Calculated properties

Within DFT (r2SCAN), Dy8CoGa3 intermetallic in P63mc is found to have a mean Bader charge (Dy) of 1.12 e, a mean Bader charge (Co) of -2.55 e and a mean Bader charge (Ga) of -2.14 e.
Within DFT (r2SCAN), RhY6P2Se3 in C2/m is found to have a bulk modulus of 81 GPa.
the ruthenium zinc phosphide Ru2ZnP in Cmcm was studied in DFT (r2SCAN), where its elastic constant (C11) equals 293 GPa, its elastic constant (C12) equals 157 GPa, its elastic constant (C13) equals 148 GPa, its elastic constant (C22) equals 269 GPa, its elastic constant (C23) equals 163 GPa and its elastic constant (C33) equals 381 GPa.
K3ScB2O6 in P-3m1 was studied in DFT (r2SCAN), where its mean Bader charge (K) equals 0.84 e, its mean Bader charge (Sc) equals 2.16 e, its mean Bader charge (B) equals 2.39 e and its mean Bader charge (O) equals -1.58 e.